Calculated properties

## gaseous Sn(OH)2, name: dihydroxotin
G0W0@ωB97X-D3(BJ)//ωB97X-D3(BJ) results
remark: not checked against measurements
binding energy of occupied level 8 (counted from the highest, with levels of like energy grouped): 29.9 eV